Calculated properties

When Al$_2$AsSb in R3m, rhombohedral is calculated with GGA-PBEsol, the mean electron effective mass is 0.10 m_e.
When C9H6FNO3S in P-1 is calculated with HSE06+D3, the mean electron effective mass is 3.29 m_e.
When Na6PNbS8 in P-4m2 is calculated with GGA-PBEsol (remark: doubtful), the mean electron effective mass is 3.31 m_e.
When Cs2La2SSe3 in P3m1 is calculated with GGA-PBEsol, the mean electron effective mass is 0.58 m_e.